Calculated properties

Formula  Symmetry  Theory  Mean distance from the O site to its 3 nearest neighbours [Å]
HgCu2GeOTe3  Cm, monoclinic  PBEsol  1.952